DFT results

CaCuSF (P4/nmm) by r2SCAN → ν of the strongest IR band 268 cm^-1, maximum IR mode intensity 443 km/mol, total infrared absorption intensity 1381 km/mol, highest longitudinal-optic (LO) polar mode frequency 453 cm^-1
RbLu(SO4)2 (P2/c) by r2SCAN → specific heat c_v at 298 K 0.441 J/g·K